Computed values

DFT-r2SCAN gives Co7Ge (space group Pmm2) a volume of 11.0 Å³/atom. DFT-r2SCAN gives orthorhombic Hf8Cu5Pb2H2 (space group Cmmm) (ISPIN = 1) a density of 12.03 g/cm³, a cohesive energy of 4.91 eV/atom and a states at Fermi level of 0.50 per eV per atom. DFT-r2SCAN gives hexagonal TiTaCN (20-21) (space group P6_3mc) a surface energy of 2.52 J/m2. r²SCAN+rVV10 predicts that orthorhombic Ba2AgO3 (space group Immm) has a magnetic moment of 0.00 μB/atom. r²SCAN+rVV10 gives the (203) surface of InCl (space group P4/nmm) a surface energy of 0.23 J/m2. DFT-r2SCAN predicts that orthorhombic Zr6Zn7Al13 (010) (space group Cmmm) has a work function of 4.52 eV. DD-RSH-CAM with spin-orbit coupling gives orthorhombic In2AlP3 (space group Imm2) a calculated excess of the least direct gap over the band gap by DD-RSH-CAM of 0.00 eV. DFT-r2SCAN gives triclinic Mo10As7 (space group P1) (ISPIN = 1) a volume of 17.4 Å³/atom. DFT-r2SCAN predicts that wurtzite BeTe (space group P63mc) has a hole mass in the heaviest direction of 0.85 mₑ, a holes' distance to the next band at their edge of 0.00 eV, a holes' least distance to the next band, among the states near their edge of 0.00 eV and a distance from the holes' edge to the other spin's of 0.00 eV. the study of a defect (r²SCAN, against HSE06's band edges) gives interstitial chlorine in orthorhombic RaSi5PN9 (space group Pmn2_1) a defect's formation energy in mid-gap, under the growth that favours it of 5.40 eV and a mid-gap cost of interstitial Cl from its element of 2.27 eV. r²SCAN+rVV10 gives orthorhombic SbAsS3 (space group Pnma) (remark: no self-trapped carrier was found) a hole self-trapping energy of 0.00 eV. DFT-r2SCAN gives the (210) surface of TiTaFe4Al2 (space group P4/mmm) a surface energy of 2.41 J/m2.